Calculated properties

With r²SCAN+rVV10, we obtain for La2YIn3Te6 (C2/m) a nearest neighbours (Y–Te) of 3.10 Å, a nearest neighbours (La–Te) of 3.22 Å and a nearest neighbours (In–Te) of 3.37 Å. Calculations on Ni2MnAl (P4/mmm) with DFT (r2SCAN) yield a nearest neighbours (Ni–Al) of 2.51 Å and a nearest neighbours (Ni–Mn) of 2.51 Å. Calculations on Na4NiI6F (Cm) with r²SCAN+U+rVV10 yield a nearest neighbours (Na–F) of 2.13 Å and a nearest neighbours (Ni–I) of 2.70 Å. With r²SCAN+U, we obtain for SrFeNpO5 (C2/c) a nearest neighbours (Fe–O) of 1.96 Å, a nearest neighbours (Np–O) of 2.00 Å and a nearest neighbours (Sr–O) of 2.47 Å. Calculations on VW4Mo2 (P-1) with DFT (r2SCAN) yield a nearest neighbours (V–Mo) of 2.69 Å, a nearest neighbours (V–W) of 2.70 Å and a nearest neighbours (W–Mo) of 2.70 Å. Calculations on Na4Pt3O8 (R-3m) with DFT (r2SCAN) yield a nearest neighbours (Pt–O) of 2.03 Å and a nearest neighbours (Na–O) of 2.24 Å. Calculations on Ba5Pt5Zn2 (C2/m) with DFT (r2SCAN) yield a nearest neighbours (Pt–Zn) of 2.56 Å, a nearest neighbours (Pt–Pt) of 2.79 Å and a nearest neighbours (Ba–Pt) of 3.17 Å. With DFT (r2SCAN), we obtain for TlGaGeF6 (C2) a nearest neighbours (Ga–F) of 1.82 Å, a nearest neighbours (Ge–F) of 1.95 Å and a nearest neighbours (Tl–F) of 2.71 Å. With DFT (r2SCAN), we obtain for Ac2ReO5 (I4/m) a nearest neighbours (Re–O) of 1.93 Å and a nearest neighbours (Ac–O) of 2.50 Å. With r²SCAN+rVV10, we obtain for LiAsO2 (P21/c) a nearest neighbours (As–O) of 1.71 Å and a nearest neighbours (Li–O) of 1.92 Å. Calculations on TaVSi (P4/nmm) with DFT (r2SCAN) yield a nearest neighbours (V–V) of 2.50 Å, a nearest neighbours (V–Si) of 2.51 Å and a nearest neighbours (Ta–Si) of 2.61 Å. With DFT (r2SCAN), we obtain for RbCaIrH6 (F-43m) a nearest neighbours (Ir–H) of 1.67 Å, a nearest neighbours (Ca–H) of 2.75 Å and a nearest neighbours (Rb–H) of 2.75 Å. Calculations on Mg6PtCu5 (Cmmm) with DFT (r2SCAN) yield a nearest neighbours (Mg–Cu) of 2.70 Å and a nearest neighbours (Mg–Pt) of 2.70 Å. With DFT (r2SCAN), we obtain for LiCmSiO4 (P21/c) a nearest neighbours (Si–O) of 1.63 Å, a nearest neighbours (Li–O) of 1.95 Å and a nearest neighbours (Cm–O) of 2.34 Å. With DFT (r2SCAN), we obtain for Sc3Ni2 (P-3m1) a nearest neighbours (Sc–Ni) of 2.66 Å. With DFT (r2SCAN), we obtain for VFe2Co (Fm-3m) a nearest neighbours (Fe–Co) of 2.50 Å and a nearest neighbours (V–Fe) of 2.50 Å.